compound  symmetry  experiment  method  remark  formation energy [eV atom⁻¹]
AgCuPtSn  F4̄3m  -  WC  -  -0.12
CsAlH4  Cmc21  CsAlH4 (phase not stated): formation enthalpy = -165 kJ/mol, or -0.285 eV/atom (298 K)  PET-MAD-S 1.6 (machine-learned potential)  -  -0.21
CdPbSe₂  R3̄m  -  DFT-r2SCAN  doubtful: it includes the strain energy of another functional's geometry  -0.65
In3Ga2AlN6  Cm  -  r2SCAN+D3(BJ)  -  -0.51